rev-vdW-DF2 run on PbZnSe2 [P-6m2] finished: ΔH_f = -0.37 eV/atom
r2SCAN run on BaPbHf2O6 [Pmm2] (remark: doubtful: it includes the strain energy of another functional's geometry) finished: ΔH_f = -3.28 eV/atom